Calculated properties

Crystal & Space group & Case & Method & Remark & Result \\
\hline
V2WSi2 & - & slab model of the (100) surface, about 10 Å thick (on the ordered crystal's own axes), with Nb for the outermost V & HSE06 & - & workfunction 4.25 eV \\
LaYbSeS2 & #36 & - & HSE06 & 4f levels left out & calculated band-gap energy 1.45 eV \\
Na2SrCoO4 & I-4 & (100) surface, 14.2 Å film & HISS & - & magnetization M 0.38 μB/atom \\
VCr7C4O4 & #8 & - & PBEsol & doubtful: the cells may be in different spin or electronic states, so their differences needn't come from the stated change & volumetric mass density 6.163 g/cm3; mean nearest-neighbor separation 2.013 Å; lattice parameter a 19.44 Å; b-axis length 2.956 Å; unit cell dimension c 5.119 Å; angle β between the conventional lattice vectors a and c 105.1 ° \\
ordered InP0.5Sb0.5 & #5 & - & PET-OMat-S+D3(BJ) (machine-learned potential) & - & frequency of the lowest Γ-point optical mode (negative values denote imaginary frequencies) 43.11 cm^-1 \\
MnRh4NiGa2 & #123 & Zn replacing Ni (ZnNi), 1 in 4 & r2SCAN+rVV10 & - & density of states within about 0.4 eV of the Fermi energy 0.467 states/eV per atom; degree of spin polarisation around E_F 12.35 %; total spin magnetic moment of the cell 24.54 Bohr magnetons; maximum local spin moment 3.897 Bohr magnetons \\
Li3RuO4 & P2/c & Cl substituting for O (next to 5 Li and 1 Ru), 1 in 16 & HSE06 & - & calculated largest energy gap near the Fermi level 2.072 eV; calculated E_LUMO − E_HOMO 2.072 eV; total spin magnetic moment of the cell 1 Bohr magnetons; maximum local spin moment 1.736 Bohr magnetons \\
Mg6IrPd2 & P-3m1 & - & optB86b-vdW & doubtful: it includes the strain energy of another functional's geometry & E_f -0.40 eV atom⁻¹ \\
CoIn & #191 & - & PBEsol & - & magnetization M 0.47 μB/atom \\
Pb5Sn2Se2Te5 & #8 & Sb replacing Pb (SbPb) (site 5 of 5), 1 in 15 & r2SCAN & - & substitution energy 1.67 eV \\
Cs2PbF2Cl2 & #139 & - & PBEsol & - & elastic modulus C13 8.73 GPa; elastic modulus C33 35.15 GPa; elastic modulus C44 5.17 GPa; VRH Poisson's ratio 0.303; aggregate compressional wave velocity V_P 2.851 km s⁻¹; transverse wave speed c_T in a polycrystalline solid 1.514 km s⁻¹ \\
Hf2CrB6 & #191 & - & r2SCAN & - & magnetization M 0.24 μB/atom \\